| crystal | symmetry | case | theory | remark | result |
|---|---|---|---|---|---|
| NiCuZnAl(110) slab | F-43m, No. 216 | 4.1 Å thin film | LDA | - | density of states within about 0.2 eV of the Fermi level 0.575 states/eV per atom |
| Sc3RhCo2 | P4/mmm | - | HSE06 | doubtful | density of states within about 0.2 eV of the Fermi level 0.290 states/eV per atom |
| CaMgPt2Al | - | (100) film, about 10 Å thick, with Ga for the outermost Al | HSE06 | doubtful | density of states within about 0.2 eV of the Fermi level 0.343 states/eV per atom |
| FeRh4Si2(10-11) slab | R-3m, No. 166 | 3.5 Å thin film | rMS-RPBEl | - | density of states within about 0.2 eV of the Fermi level 0.602 states/eV per atom; largest spin moment on one atom 3.168 μB |
| AuGa | Pnma | - | SG4 | - | density of states within about 0.2 eV of the Fermi level 0.232 states/eV per atom |
| CuNi3Sn2Sb | Cm, No. 8 | - | BEEF-vdW | - | density of states within about 0.2 eV of the Fermi level 0.433 states/eV per atom |
| NiCu2Zn3(110) slab | P4/mmm, No. 123 | 5.6 Å thin film | LDA | doubtful | density of states within about 0.2 eV of the Fermi level 0.390 states/eV per atom |
| Pt4Cu5Ge(001) slab | P-1, No. 2 | 11.5 Å thin film | LDA | doubtful: the average over energy may be far from the value at the Fermi level itself, and can even change the other way | density of states within about 0.2 eV of the Fermi level 0.344 states/eV per atom |
| YPtAg2 | I4/mmm, No. 139 | - | PBEsol | - | density of states within about 0.2 eV of the Fermi level 0.311 states/eV per atom; mean Fermi velocity 6.230 10⁵ m/s; shear modulus (Hill average) 38.87 GPa; Young's modulus (Hill average) 105.4 GPa; elastic constant C11 165.5 GPa; elastic constant C12 128.1 GPa |
| rhodium dioxide (RhO2) | Pa-3, No. 205 | (111) facet, 8.3 Å thin film | HSE06 | - | density of states within about 0.2 eV of the Fermi level 0.450 states/eV per atom |
| Zr3FeAl3Si2(10-10) slab | P-62m, No. 189 | 22.8 Å thin film | HSE06 | - | density of states within about 0.2 eV of the Fermi level 0.348 states/eV per atom |
| ScAu | - | (110) film, ~14 Å thick, outermost Sc replaced by Mn | r2SCAN | - | density of states within about 0.2 eV of the Fermi level 0.515 states/eV per atom; spin polarisation near the Fermi level -4.17 %; largest spin moment on one atom 4.350 μB |
| TiCrC(11-20) slab | R3m, No. 160 | 7.4 Å thin film | WC | - | density of states within about 0.2 eV of the Fermi level 0.773 states/eV per atom |
| Y6In5Ga(010) slab | Cmmm, No. 65 | 15.6 Å thin film | LDA | - | density of states within about 0.2 eV of the Fermi level 0.753 states/eV per atom |
| Rh2Ga2Ge | P-3m1 | (10-10) surface, 7.2 Å film | r2SCAN | doubtful | density of states within about 0.2 eV of the Fermi level 0.446 states/eV per atom |
| TaRh2Al | P4/mmm | - | r2SCAN+SOC | - | density of states within about 0.2 eV of the Fermi level 0.484 states/eV per atom; mean Fermi velocity 6.078 10⁵ m/s |
| Mg2Ga2Al3 | C2/m | (100) surface, 14.2 Å film | r2SCAN | - | density of states within about 0.2 eV of the Fermi level 0.337 states/eV per atom |
| V4Pd | Fmmm | (010) surface, 8.5 Å film | PBEsol | - | density of states within about 0.2 eV of the Fermi level 1.140 states/eV per atom |
| AgCuSb | P4/nmm, No. 129 | - | WC | - | density of states within about 0.2 eV of the Fermi level 0.334 states/eV per atom |
| MgHf2S4 | C2/m | (001) surface, 16.4 Å film | mBEEF | - | density of states within about 0.2 eV of the Fermi level 0.274 states/eV per atom |
| V7Sn(100) slab | I4/mmm, No. 139 | 8.5 Å thin film | r2SCAN+SOC | - | density of states within about 0.2 eV of the Fermi level 1.328 states/eV per atom |
| Ni3In | I4/mmm | (100) surface, 3.8 Å film | vdW-DF-C09 | - | density of states within about 0.2 eV of the Fermi level 1.470 states/eV per atom; spin polarisation near the Fermi level -42.06 %; largest spin moment on one atom 0.474 μB |
| Mg2ScZn(100) slab | I4/mmm, No. 139 | 4.5 Å thin film | SOGGA | - | density of states within about 0.2 eV of the Fermi level 0.675 states/eV per atom |
| Hf2V2C3(001) slab | C2/m, No. 12 | 14.9 Å thin film | PBEsol | - | density of states within about 0.2 eV of the Fermi level 0.510 states/eV per atom; spin polarisation near the Fermi level 5.02 %; largest spin moment on one atom 0.574 μB |
| Sc2SiTe(10-10) slab | R-3m, No. 166 | 3.4 Å thin film | r2SCAN | - | density of states within about 0.2 eV of the Fermi level 0.493 states/eV per atom |
| IrNiCuAl | F-43m | (110) surface, 8.2 Å film | BEEF-vdW | - | density of states within about 0.2 eV of the Fermi level 0.670 states/eV per atom |
| TiCo3(0001) slab | P63/mmc, No. 194 | 10.3 Å thin film | PBEsol | - | density of states within about 0.2 eV of the Fermi level 1.223 states/eV per atom; spin polarisation near the Fermi level -50.36 %; largest spin moment on one atom 1.312 μB |
| V2Ni13(001) slab | P-1, No. 2 | 12.3 Å thin film | HSE06 | - | density of states within about 0.2 eV of the Fermi level 0.582 states/eV per atom |
| Mg4NbPd5 | P4/mmm | (110) surface, 8.3 Å film | r2SCAN | - | density of states within about 0.2 eV of the Fermi level 0.512 states/eV per atom |
| W2Mo3 | - | (110) film, about 9 Å thick | r2SCAN | - | density of states within about 0.2 eV of the Fermi level 0.741 states/eV per atom |
| CoAgAl2 | P-3m1, No. 164 | - | HSE06 | - | density of states within about 0.2 eV of the Fermi level 0.206 states/eV per atom; spin polarisation near the Fermi level -21.86 %; largest spin moment on one atom 1.587 μB |
| FeIr2 | P-3m1 | (11-20) surface, 6.7 Å film | PBEsol | - | density of states within about 0.2 eV of the Fermi level 1.335 states/eV per atom; spin polarisation near the Fermi level 5.34 %; largest spin moment on one atom 2.831 μB |